Computed values

| compound | space group | case | functional | remark | substitutional energy [eV] |
|---|---|---|---|---|---|
| ScGaZnO4 | R3m | Pb substituting for Sc, 1 in 4 | PBEsol | - | 7.3 |
| Ti3Ta2Si3 | Ama2 | Al substituting for Si (site 3 of 3), 1 in 12 | r²SCAN | - | 1.1 |
| GaAl2N3 | P6_3mc | Al-site Ge (Ge_Al) (site 2 of 2), substituted fraction x = 1/16 | PET-OMat-S (machine-learned potential) | - | 3.1 |
| YSc2AlN4 | P2/m | Hf substituting for Y, 1 in 4 | PET-OMat-S (machine-learned potential) | - | -1.3 |
| NbAsP | C2/m | P-site O (O_P), substituted fraction x = 1/12 | LDA | doubtful: it includes the strain energy of another functional's geometry | -0.9 |
| CrAlB3 | Cm | Ge substituting for B (site 2 of 3), 1 in 18 | MACE-MPA-0 (machine-learned potential) | - | 1.5 |
| In2Al2N3P | Cm | N-site S (S_N) (next to 2 Al), substituted fraction x = 1/12 | PBEsol | - | 0.2 |
| VZrTiN3 | P3m1 | N-site P (P_N) (next to 3 Ti and 3 V), substituted fraction x = 1/12 | PET-OMAD-S (machine-learned potential) | - | 2.4 |
| ordered WS1.5Se0.5 | P3m1 | S-site Te (Te_S) (site 3 of 3), substituted fraction x = 1/12 | LDA | doubtful: it includes the strain energy of another functional's geometry | 1.5 |
| ordered CdS0.5Se0.5 | P3m1 | Cd-site In (In_Cd) (next to 3 S and 1 Se), substituted fraction x = 1/18 | PET-OMat-S+D3(BJ) (machine-learned potential) | - | 0.4 |
| HfZrSnSe6 | P3m1 | Se-site Sb (Sb_Se) (site 1 of 6), substituted fraction x = 1/24 | r²SCAN | doubtful: it includes the strain energy of another functional's geometry | 1.9 |
| B2 FeRh | - | Rh-site Au (Au_Rh), substituted fraction x = 1/16 | SevenNet-0 (machine-learned potential) | - | 0.8 |
| ilmenite-type ZnGeO3 | R-3 | Sb substituting for Ge, 1 in 8 | PBE | doubtful | 2.0 |
| ordered Sn0.125Si0.875 | P-43m | Si-site Ga (Ga_Si) (next to 4 Si), substituted fraction x = 1/28 | PBEsol | doubtful | 0.3 |
| Ge5Si | Cm | Si-site P (P_Si), biaxially strained by +1.5% in the (11-20) plane ({110} in cubic notation), substituted fraction 1/4 | LDA | doubtful: it includes the strain energy of another functional's geometry | 0.2 |
| Mg6AlSn | P-6m2 | Mg-site In (In_Mg) (site 2 of 2), substituted fraction x = 1/18 | r²SCAN | - | 0.0 |
| ordered CdAs0.5P1.5 | C2 | Cd-site Ag (Ag_Cd), substituted fraction x = 1/8 | PBEsol | - | 0.9 |
| PtS2 | P-3m1 | S-site Cl (Cl_S), doped at 1 in 18, biaxially strained by -0.8% in the (0001) plane | PBE+D3(BJ) | doubtful | 0.7 |
| Sc2Ge2Te5 | P-3m1 | Sb substituting for Te (next to 6 Ge), 1 in 20 | r2SCAN+rVV10 | - | 0.6 |
| WMo | C2/m | Ta substituting for W (next to 4 Mo and 4 W), 1 in 12 | PBEsol | - | -0.5 |
| bcc Fe | - | substitutional Re dopant (Re_Fe), substituted fraction x = 1/32 | PBEsol | doubtful | 0.0 |
| K4CdAs2 | R-3m | K-site Ba (Ba_K) (10-fold site), substituted fraction x = 1/16 | r²SCAN | doubtful | -0.4 |
| ordered Hf0.125Ti0.875Si | Pm | Ti-site vanadium (site 7 of 7), substituted fraction x = 1/14 | SevenNet-l3i5 (machine-learned potential) | - | 0.7 |
| HfTi2N3 | P-3m1 | N-site F (F_N) (next to 6 Ti), substituted fraction x = 1/12 | r2SCAN+rVV10+SOC | - | -0.1 |